Simulation summary

1. amorphous HfO2 with 6.7 OH per nm², reaction O-H* + Hf(OtBu)4 → O-Hf(OtBu)3* + tBuOH (Hf(OtBu)4 = tetrakis(tert-butoxo)hafnium) at a full inhibitor layer of butanethiol (bound by BuSH + OH* → C4H9S* + H2O; 3.3 per nm²), less one molecule per cell,, 1.19 nm² cell, gas at 10 Pa: transition-state theory on rev-vdW-DF2//r2SCAN+rVV10 (remark: not checked against measurements; an unconfirmed saddle; one patch of a glass that a learned potential made; with estimated vibrations) decadic logarithm of the reverse reaction rate constant, k in s⁻¹, at 250 °C 11.9, log10 of the reactive sticking coefficient at 250 °C -7.2
2. clean Si(100)-p(2×2) surface with asymmetric dimers, C atom (bonded to O and Co; one of 2 alike) of intact adsorbed Co(CO)3(NO), coverage 0.85 per nm²: PBEsol ΔSCF on r2SCAN+rVV10 geometries (remark: its lab check passed, but had no case like this; less sure, as electrons probably drifted into a level that the hole pulls down) C 1s core-level binding energy (CLBE, from the surface's pre-adsorption vacuum level, aligned to one measured peak) 291.50 eV
3. amorphous InGaO_x (In/Ga = 1/2), O atom (neighbours Ga at 1.81 Å (which has 4 O), In at 2.10 Å (6 O), In at 2.11 Å (6 O); 3.83 Å from the defect) at an O vacancy (charge +2; the missing O was bonded to 1 In and 2 Ga; nearest metals Ga at 1.8 Å, Ga at 2.2 Å, In at 2.7 Å, Ga at 3.5 Å and Ga at 3.5 Å): HSE06 on r2SCAN geometries (remark: such values missed their lab check; a learned potential made the glass; includes a lasting rearrangement of the glass) oxygen-17 quadrupolar coupling C_Q 6.15 MHz, η (EFG) 0.54
4. SiMe3Cl adsorbed on bare rutile TiO2(110), coverage 0.87 per nm², intact: r2SCAN+rVV10 (remark: not checked against measurements; depends on the slab's thickness; at best metastable, as a reacted form is lower in r2SCAN+rVV10) E<sub>ads</sub> (negative for stable adsorption) -0.93 eV
5. pristine AlN(10-10), Hf atom (bonded to 4 Cl, and to 2 N of the surface) of intact adsorbed HfCl4, coverage 1.08 per nm²: r2SCAN ΔSCF on r2SCAN+rVV10 geometries (remark: not checked against measurements; less sure for a transition metal in a compound) Hf 4f7/2 BE shift, initial-state part (reference: Hf bonded to 4 Cl in gas-phase HfCl<sub>4</sub>) -0.27 eV
6. gas-phase dissociative electron attachment e⁻ + Mo(NtBu)2(NMe2) → Mo(NtBu)2⁻ + NMe2: PBE0-D3(BJ)//ωB97X-D3(BJ) (remark: not checked against measurements) thermochemical threshold at 0 K 2.23 eV
7. the gas-phase ion-pair formation e⁻ + CoI2 → CoI⁺ + I⁻ + e⁻: B2GP-PLYP-D3(BJ)//ωB97X-D3(BJ) (remark: not checked against measurements) thermochemical threshold at 0 K 8.31 eV
8. amorphous InGaO_x (In/Ga = 1/1), O atom (bonded to 2 In and 1 Ga at 1.82 to 2.16 Å), defect-free, quenched sample 4: LAK on r2SCAN geometries (remark: such values missed their lab check; a learned potential made the glass) oxygen-17 quadrupolar coupling C_Q 5.13 MHz
9. amorphous In-Zn oxide (In:Zn = 1:1), Zn atom (bonded to 4 O; 3.83 Å from the defect) at an O vacancy (charge 0; the missing O was bonded to 3 In and 1 Zn; nearest metals Zn at 1.9 Å, In at 2.1 Å, In at 2.2 Å, In at 2.7 Å and Zn at 3.3 Å): HSE06 on r2SCAN geometries (remark: such values missed their lab check; a learned potential made the glass; the structure isn't a minimum in HSE06; it may ionize in a larger cell) zinc-67 quadrupolar coupling C_Q 29.3 MHz
10. reaction Al(Me-amd)* → Al* + Me-amd* on Al/Sc-terminated Al3Sc(111), Me-amd: N,N'-dimethylacetamidinate: rev-vdW-DF2 (remark: this method missed its lab check) E<sub>a</sub> from the adsorbed reactant 0.44 eV
11. gas-phase reaction Ru(EtCp)Et(CO)2 + NH3 → Ru(EtCp)(NH2)(CO)2 + C2H6: PBE0-D3(BJ) (remark: not checked against measurements; the barrier from the reactants' complex may be much higher) enthalpy of activation at 298 K (one step, relative to separated reactants) 222.7 kJ/mol, single-step activation entropy from isolated reactants at T = 298 K, p = 1 bar -140 J/(mol K)
12. 4H-silicon carbide (P6<sub>3</sub>mc, hexagonal), Be on the C site, 4H polytype, quasi-cubic (k) C site, charge -2: HSE distance between Be and its 4 nearest Si neighbours 1.93 Å, k<sub>stretch</sub>(Be–Si) for the 4 nearest Si atoms 15.0 eV/Å²
13. Ru (0001), bare, benzoic acid adsorbed, 1.01 nm² cell: transition-state theory on r2SCAN+rVV10 E<sub>a</sub>(molecular desorption, 250 °C) in the Arrhenius rate law 3.49 eV, log10(ν<sub>des</sub> / s⁻¹) for desorption of the intact molecule at 250 °C 19.4, log10 k<sub>des</sub> (k<sub>des</sub> in s⁻¹) for desorption of the intact molecule at 150 °C -22.2, log10 k<sub>des</sub> (k<sub>des</sub> in s⁻¹) for desorption of the intact molecule at 250 °C -14.2, log10 k<sub>des</sub> (k<sub>des</sub> in s⁻¹) for desorption of the intact molecule at 350 °C -8.8, log10 k<sub>des</sub> (k<sub>des</sub> in s⁻¹) for desorption of the intact molecule at 450 °C -5.0
14. Mo(C<sub>2</sub>H<sub>5</sub>)Cl<sub>3</sub> adsorbed on the Mo (110) facet: rev-vdW-DF2 (remark: a bond is so stretched that an adsorbate may be little more than its pieces) net charge of the adsorbed species by Bader analysis -1.43 e, adsorption-induced work function shift Δφ for a surface area of 1.12 nm² per adsorbate -0.43 eV, highest adsorbate normal-mode frequency (harmonic approximation) 2981 cm⁻¹
15. short-circuited TiN(111)/Hf<sub>0.5</sub>Zr<sub>0.5</sub>O<sub>2</sub>(001)/TiN(111) capacitor with a polar Pca2_1 film and Ti-terminated electrodes, 8 cation planes thick, ordered alloy, rock-salt TiN strained to fit the film, abrupt single-domain model, polarization counted from cubic fluorite, with 1/2 F added for each outermost cation at its top interface, polarized toward the top interface: r2SCAN+rVV10 (remark: not checked against measurements; sensitive to spin) D-field in the middle of the film 52.4 μC/cm²
16. Al(CH<sub>3</sub>CH(CH<sub>2</sub>)CH<sub>3</sub>)3Cl* → Al(CH<sub>3</sub>CH(CH<sub>2</sub>)CH<sub>3</sub>)2Cl* + CH<sub>3</sub>CH(CH<sub>2</sub>)CH<sub>3</sub>* on the Al/Co-terminated CoAl(110) surface: rev-vdW-DF2 (remark: this method missed its lab check; an earlier saddle may be higher) E<sub>a</sub> from the adsorbed reactant 0.47 eV
17. isolated W atom on a suspended pristine 1T-PtSe<sub>2</sub> monolayer: rev-vdW-DF2 on r2SCAN+rVV10 geometries (remark: not checked against measurements) E<sub>b</sub> for penetration through the sheet, from the landing site 0.68 eV, out-of-plane migration barrier through the layer, starting at the deepest site 0.92 eV
18. aqueous [Fe(OH)3(H2O)3], octahedral, sextet: B3LYP-D4/C-PCM with 12 explicit outer waters mean bond length ⟨Fe–OH⟩ 1.949 Å, average Fe–OH₂ bond length 2.196 Å, average number of solute–outer water hydrogen bonds with the solute as donor 7.5, mean H-bond count with outer waters (solute as acceptor) 6.5
19. gas-phase dissociative ionization e⁻ + MoOCl(OtBu) → MoOCl⁺ + OtBu + 2 e⁻: PBE0-D3(BJ)//ωB97X-D3(BJ) (remark: not checked against measurements) thermochemical threshold at 0 K 12.47 eV
20. native copper oxide modeled as Cu<sub>2</sub>O(100) with 5.6 bridging OH nm⁻², reaction HfCp(NMe2)3 → Hf(C5H5)(NMe2)2* + NMe2* (with further changes of bonds; HfCp(NMe2)3 = (cyclopentadienyl)tris(dimethylamido)hafnium), 1.43 nm² cell, gas at 10 Pa: transition-state theory on HSE06-D3(BJ)//r2SCAN+rVV10 (remark: r2SCAN+rVV10 missed its lab check on sticking probabilities; a lower path may exist; other bonds change too; the product can fall back, so it assumes a further step that takes 1 s; with estimated vibrations) log10 of the net rate per site in s⁻¹ at 150 °C, for this reaction in the absence of competing ones 2.2, log10 of the net rate per site in s⁻¹ at 250 °C, for this reaction in the absence of competing ones 1.0, log10 of the net rate per site in s⁻¹ at 350 °C, for this reaction in the absence of competing ones -0.4, log10 of the net rate per site in s⁻¹ at 450 °C, for this reaction in the absence of competing ones -2.7
21. borophosphosilicate glass (Si<sub>28</sub>B<sub>6</sub>P<sub>4</sub>O<sub>75</sub>, B:P:Si = 3:2:14), reaction Si-O + H2 → Si-H + H-O of one molecule with one Si-O bond, at one 1.62 Å bond picked as typical, with the attacked Si bonded to 4 O, and the leaving O to 2 Si at an angle of 136° to the bond: r2SCAN+rVV10 (remark: not checked against measurements; the glass is a bond-switching model) ΔE(free molecule + empty glass → pre-reaction complex) 0.18 eV
22. body-centered cubic tantalum, Ru substitutional: GGA-PBEsol (remark: this method missed its lab check) defect relaxation volume -5.2 Å³, slope of the defect formation energy versus biaxial strain in the (110) plane (tensile positive) 64 meV/%, strain derivative of the defect formation energy under uniaxial tension along [100] 18 meV/%
23. added hydrogen atom in amorphous Pd<sub>80</sub>Si<sub>20</sub>, mean over cells, without zero-point energy: PBEsol on rescaled r2SCAN geometries (remark: the same calculation in r2SCAN missed its lab check on diffusion barriers; a learned potential made the glass) solution energy E<sub>sol</sub> at the lowest-energy site (per atom, referenced to H<sub>2</sub> gas) -0.34 eV
24. a-InGaZnO (In:Ga:Zn = 1:3:2), Zn atom (neighbours O at 2.01, 2.02, 2.09 and 2.10 Å; H at 1.94 Å; nearest metal Ga at 2.89 Å; 1.94 Å from the defect) at interstitial H (charge 0; as H on metal; nearest metals Zn at 1.9 Å, In at 2.2 Å, Ga at 2.2 Å, Ga at 3.1 Å and Ga at 3.3 Å): HSE06 on r2SCAN geometries (remark: a learned potential made the glass; the structure isn't a minimum in HSE06; the isotropic part lacks core polarization; this form is never the stable one in HSE06) ⁶⁷Zn Fermi contact coupling constant -16.9 MHz, zinc-67 principal hyperfine parameter A of smallest magnitude -9.5 MHz, ⁶⁷Zn hyperfine principal value (intermediate in magnitude) -19.6 MHz, ⁶⁷Zn hyperfine tensor eigenvalue of greatest magnitude -21.7 MHz